Computed values

1. adsorbed Co(CO)3(NO) on clean CoSi2(111) with a Si–Co–Si triple layer as the outermost layer, adsorbed as the whole molecule, 0.91 per square nanometre: r²SCAN+rVV10 (remark: at best metastable, as a reacted form is lower in r2SCAN+rVV10) largest change in Co-C bond length on adsorption -0.028 Å